First-principles data

According to WC, hexagonal TaIr₂ (space group P6₄22) has an electronic density of states near the Fermi level (within about 0.2 eV) of 0.941 states/eV per atom. According to PBEsol, monoclinic Cu₂HgPbSe₂Te₂ (space group C2) (lattice parameters set to Cu₂HgGeSe₂Te₂ values) has an electronic density of states near the Fermi level (within about 0.2 eV) of 0.182 states/eV per atom. According to WC, monoclinic RhCo (space group C2/m) has an electronic density of states near the Fermi level (within about 0.2 eV) of 1.644 states/eV per atom, an average v_F of 2.740 10⁵ m/s, a spin polarisation in the vicinity of the Fermi level of 2.12 % and a largest atomic spin magnetic moment of 1.454 Bohr magnetons. At the PBEsol+SOC level, CoPtCu3Al3 (space group P4mm) shows an electronic density of states near the Fermi level (within about 0.2 eV) of 0.323 states/eV per atom, a largest atomic spin magnetic moment of 0.565 Bohr magnetons and a magnitude of the largest atomic orbital magnetic moment of 0.029 Bohr magnetons. According to HSE06, tetragonal Ta₂Pb (space group I4/mmm) has an electronic density of states near the Fermi level (within about 0.2 eV) of 0.295 states/eV per atom, an average v_F of 6.202 10⁵ m/s, a modulus of rigidity (Hill average) of 85.49 GPa, a Hill Young's modulus E_H of 218.7 GPa, a stiffness matrix element C11 of 257.3 GPa and a stiffness matrix element C12 of 138.8 GPa. At the WC level, trigonal RhAgPtAl₅ (space group P3m1) shows an electronic density of states near the Fermi level (within about 0.2 eV) of 0.210 states/eV per atom. According to MS-PBEl, rhombohedral ZrNb₃Ru (space group R3m) has an electronic density of states near the Fermi level (within about 0.2 eV) of 0.912 states/eV per atom. According to vdW-DF2, tetragonal Nb₃Au₂ (space group I4/mmm) (under uniaxial strain of +3% in the [001] direction, other dimensions fixed) has an electronic density of states near the Fermi level (within about 0.2 eV) of 0.761 states/eV per atom. According to PBEsol, Zr2Al3 (space group Cmcm) has an electronic density of states near the Fermi level (within about 0.2 eV) of 0.386 states/eV per atom. At the MS-B86bl level, hexagonal YIr₂In (space group P6₃/mmc) (+1.5% strain applied along the [1-100] axis) (remark: doubtful: the average over energy may be far from the value at the Fermi level itself, and can even change the other way) shows an electronic density of states near the Fermi level (within about 0.2 eV) of 1.003 states/eV per atom. According to SOGGA, NbVB6 (space group Cm) (on the lattice of MnVB6) has an electronic density of states near the Fermi level (within about 0.2 eV) of 0.153 states/eV per atom. At the HSE06 level, monoclinic Ge₂SnSe₂Te₂ (space group C2/m) (lattice parameters set to Ge₂PtSe₂Te₂ values) shows an electronic density of states near the Fermi level (within about 0.2 eV) of 0.249 states/eV per atom. According to HSE06, tetragonal ZrCoNi₂Al₄ (space group P4/mmm) (lattice parameters set to TiCoNi₂Al₄ values) has an electronic density of states near the Fermi level (within about 0.2 eV) of 0.204 states/eV per atom. At the rev-vdW-DF2 level, orthorhombic CuSnZn₂O₄ (space group Imm2) (pressure: 4 GPa) shows an electronic density of states near the Fermi level (within about 0.2 eV) of 0.315 states/eV per atom. At the PBEsol level, cubic V₆CrGe (space group Pm-3) (pressure: 3 GPa) shows an electronic density of states near the Fermi level (within about 0.2 eV) of 0.812 states/eV per atom. At the r2SCAN-L level, hexagonal Hf₃Cu₄SiGe (space group P-6) shows an electronic density of states near the Fermi level (within about 0.2 eV) of 0.319 states/eV per atom.